Within DFT (LDA), ordered AlAs0.5P0.5 in P3m1 is found to have an elastic Debye temperature θ_D of 440.3 K.
CuGaS2 in P4/mmm was studied in PBE+D3(BJ), where its elastic Debye temperature θ_D equals 411.6 K. In the lab, CuGaS2 (I-42d) shows a Debye temperature of 356 K (T to 0 K limit).
Al4P2AsSb in Pm was studied in PET-OMat-S+D3(BJ) (machine-learned potential), where its elastic Debye temperature θ_D equals 382.5 K.
Within SevenNet-l3i5 (machine-learned potential), Ga5AlN5P in Cm is found to have an elastic Debye temperature θ_D of 505.1 K.
Within MACE-MPA-0 (machine-learned potential), cubic SrZrO3 in Pm-3m is found to have an elastic Debye temperature θ_D of 560.0 K.
ordered AlP0.6As0.4 in Cm was studied in PET-OMat-S (machine-learned potential), where its elastic Debye temperature θ_D equals 460.0 K.
Al6P4AsSb in Cm was studied in SevenNet-0 (machine-learned potential), where its elastic Debye temperature θ_D equals 396.1 K.
Within PET-OMat-S (machine-learned potential), Nb3AsP2 in Fdd2 is found to have an elastic Debye temperature θ_D of 489.6 K.
Within DFT-PBE, HgMg2SeTe2 in I-4m2 is found to have an elastic Debye temperature θ_D of 173.7 K.
CuTaO3 in R-3c was studied in SevenNet-l3i5+D3(BJ) (machine-learned potential), where its elastic Debye temperature θ_D equals 372.3 K.
MoCrSb4 in P2/m was studied in PET-OMat-S (machine-learned potential), where its elastic Debye temperature θ_D equals 247.7 K.
Si3C in P-4m2 was studied in DFT-r2SCAN, where its elastic Debye temperature θ_D equals 798.9 K.
Within MACE-MPA-0 (machine-learned potential), B6N5P in Cm is found to have an elastic Debye temperature θ_D of 1296 K.
FeAsI in Pmn21 was studied in DFT-PBEsol, where its elastic Debye temperature θ_D equals 371.0 K.
Within MACE-MPA-0 (machine-learned potential), In3PAsN in Pm is found to have an elastic Debye temperature θ_D of 257.7 K.
LaPtSb in P-6m2 was studied in DFT-PBE, where its elastic Debye temperature θ_D equals 187.0 K.